* Sc2GaN3 [P-3m1]: r2SCAN calculated E_gap 1.0 eV
* W3MoO12 [P4/mmm], +2% biaxial strain in the (110) plane: HSE06@PBE calculated E_gap 1.8 eV
* cotunnite-type CaH2 [Pnma]: PBEsol+D3(BJ) calculated E_gap 2.8 eV
* ordered Mg0.8Cd0.2Te [R3m]: optB88-vdW calculated E_gap 1.6 eV
* ordered Mg0.5Zn0.5In2O4 [F-43m]: HSE06@PBE calculated E_gap 3.0 eV
* SnSi5C6 [Cm], -2.4% biaxial strain in the (001) plane: r2SCAN calculated E_gap 2.2 eV
* GeTiCSn [P3m1], on the lattice of GeSiCSn: LDA calculated E_gap 0.0 eV
* ordered InSbSe1.5Te1.5 [Cm], in the Bi2Sb2Se3Te3 lattice: r2SCAN+rVV10 calculated E_gap 0.5 eV
* RbMg4ScAs4 [P2/m], +3% biaxial strain in the (001) plane: HSE03 calculated E_gap 0.9 eV
* AuLi2AsSe4 [P-42m], in the AuLi2AsS4 lattice: PBEsol (remark: doubtful: the gap is so narrow that the bands may be crossed or inverted) calculated E_gap 0.0 eV
* Hf3TaTi4Si8 [Pm]: PBE calculated E_gap 0.0 eV
* ordered Sn0.125Si0.875C [Pm], applied [010]–[001] shear of +2.25%: r2SCAN calculated E_gap 1.8 eV